Simulation summary

Crystal; Symmetry; Functional; r2SCAN band gap without spin-orbit coupling [eV]
CdTlCsBr4; P2_1/m, monoclinic; r2SCAN meta-GGA; 3.88